First-principles data

compound; system; theory; remark; solute-induced change in the work of separation per solute atom in the Rice-Wang model, solute on the Ir side after fracture (negative = embrittling) [eV]
Cu at the coincidence-site interface formed by joining Ir(111) to Ti(0001); one solute atom per 1.02 nm², matched at 16:13 surface cells, rotated by 13.9°, Ti strained by 2.7% and 2.7%; PBEsol; "the same calculation in r2SCAN missed its lab check; an idealized interface, with no sites tried inside the Ti; the interface's composition is only metastable; a lower structure may exist; the conductor would break within itself first"; -0.18